Calculated properties

Calculations on the L12 VRh₃(100)/cubic calcium sulfide (100) interface with r2SCAN+rVV10 yield a shortest distance across of 2.50 Å and an interface dipole of 2.73 eV.
Calculations on the hexagonal SrAg₅(101̄0)/tetragonal barium molybdate (101) interface with r2SCAN+rVV10 yield a shortest distance across of 2.50 Å and an interface dipole of 1.67 eV.